V_O–2F complex near the interface of a-HfO₂ on a-InGaZnO₄, at a depth of 6.3 Å in amorphous InGaZnO₄ from interface 1 by hybrid DFT (HSE06) (remark: one site in one model; a nearby site is lower; a lower state of another sort isn't counted; a lower structure may be missing; not checked against measurements) → energy required to remove 2 F as free atoms, with EF at the VBM of amorphous InGaZnO₄ 3.83 eV, EB (positive = exothermic binding) from 2 atomic F, midgap EF in a-InGaZnO₄ 6.46 eV
V_O–2F complex near the interface of a-SiO₂ on a-InGaZnO₄, at a depth of 0.7 Å in amorphous InGaZnO₄ from interface 2 by hybrid DFT (HSE06) (remark: one site in one model; not checked against measurements) → EB (positive = exothermic binding) from 2 atomic F, same charge 0 on both sides of the reaction 10.37 eV
an O vacancy with added 2 F near the interface of amorphous Al2O3 on amorphous InGaZn4O7, 0.4 Å into the amorphous Al2O3 from interface 2 by HISS (remark: one site in one model; a nearby site is lower; a lower state of another sort isn't counted; includes a wider rearrangement of the stack; an unsure charge correction; a lower structure may be missing; not checked against measurements) → energy required to remove 2 F as free atoms, with EF at the VBM of amorphous InGaZn₄O₇ 3.48 eV, EB (positive = exothermic binding) from 2 atomic F, midgap EF in a-InGaZn₄O₇ 6.87 eV, binding energy of 2 F relative to free atoms (positive = bound), with the Fermi level at the conduction band minimum of amorphous InGaZn₄O₇ 10.27 eV
V_O–2F complex near the interface of a-HfO₂ on a-In₃GaZn₂O₈, at a depth of 0.5 Å in amorphous In₃GaZn₂O₈ from interface 1 by hybrid DFT (HSE06) (remark: one site in one model; a lower structure may be missing; not checked against measurements) → energy required to remove 2 F as free atoms, with EF at the VBM of amorphous In₃GaZn₂O₈ 6.01 eV, EB (positive = exothermic binding) from 2 atomic F, midgap EF in a-In₃GaZn₂O₈ 8.27 eV
V_O–2F complex near the interface of a-HfO₂ on a-In₂O₃, at a depth of 0.0 Å in amorphous HfO₂ from interface 1 by HISS (remark: one site in one model; a lower structure may be missing; includes a wider rearrangement of the stack; not checked against measurements) → energy required to remove 2 F as free atoms, with EF at the VBM of amorphous In₂O₃ 4.23 eV, EB (positive = exothermic binding) from 2 atomic F, midgap EF in a-In₂O₃ 7.19 eV, binding energy of 2 F relative to free atoms (positive = bound), with the Fermi level at the conduction band minimum of amorphous In₂O₃ 10.15 eV
V_O–2F complex near the interface of a-HfO₂ on a-InGaZn₄O₇, at a depth of 0.9 Å in amorphous InGaZn₄O₇ from interface 2 by hybrid DFT (HSE06) (remark: one site in one model; not checked against measurements) → EB (positive = exothermic binding) from 2 atomic F, same charge 0 on both sides of the reaction 9.22 eV, binding energy of 2 F relative to free atoms (positive = bound), with the Fermi level at the conduction band minimum of amorphous InGaZn₄O₇ 9.22 eV
an O vacancy with added 2 F near the interface of amorphous Al2O3 on amorphous InGaZnO4, 1.2 Å into the amorphous Al2O3 from interface 1 by HISS (remark: one site in one model; includes a wider rearrangement of the stack; a lower structure may be missing; not checked against measurements) → energy required to remove 2 F as free atoms, with EF at the VBM of amorphous InGaZnO₄ 2.25 eV, EB (positive = exothermic binding) from 2 atomic F, midgap EF in a-InGaZnO₄ 5.80 eV, binding energy of 2 F relative to free atoms (positive = bound), with the Fermi level at the conduction band minimum of amorphous InGaZnO₄ 9.35 eV
regular Si-Si bond with added 2 F near the interface of SiO2 on Si(001) (model 2), 1.9 Å from interface 1 on the Si side by DFT (r2SCAN) (remark: one site in one model; the defect moves or rebonds away from this site; not checked against measurements) → EB (positive = exothermic binding) from 2 atomic F, same charge +1 on both sides of the reaction 8.27 eV